Calculated properties

AuSbO4 (I-4) | HSEsol | conduction-band effective mass: 0.48 m_e